Computed values

r²SCAN ΔSCF run on tetragonal SnO, H_i-Y_Sn pair, charge 0, atom: Y with 1 H at 2.06 Å and 4 O at 2.22 to 2.23 Å, part of the defect (remark: such values missed their lab check, which had only other elements; less sure, as charge may have moved towards the hole) finished: ΔEB(Y 3d) relative to Y_Sn (q = +1) = -0.82 eV, final-state screening term in ΔEB(Y 3d) relative to Y_Sn(q = +1) = 0.11 eV
PBEsol ΔSCF on r²SCAN geometries run on baddeleyite (ZrO2), Y_Zr-Si_Zr pair, charge -1, atom: Y with 7 O at 2.14 to 2.39 Å, part of the defect (remark: such values missed their lab check, which had only other elements) finished: ΔEB(Y 3d) relative to Y_Zr (q = -1) = 0.41 eV